Calculated properties

Task: estimate the Boltzmann equation in r2SCAN result for perovskite LaLuO3 (temperature: 300).
Answer: average lattice thermal conductivity at 300 K (r2SCAN) 2.83 W m⁻¹ K⁻¹, lattice thermal conductivity along the least conductive direction at 300 K (BTE, r2SCAN) 2.78 W m⁻¹ K⁻¹, lattice thermal conductivity anisotropy ratio κ_max/κ_min at 300 K (BTE, r2SCAN) 1.04, mean fractional phonon linewidth ⟨Γ/ω⟩ at T = 300 K from r²SCAN 4.1 % and ratio of coherence conductivity κ_c to total lattice thermal conductivity κ_L at 300 K (BTE with the r2SCAN functional) 16 %

Task: estimate the Boltzmann equation in r2SCAN result for Na3AgSn2O6 (space group C2/m, No. 12).
Answer: average lattice thermal conductivity at 300 K (r2SCAN) 2.72 W m⁻¹ K⁻¹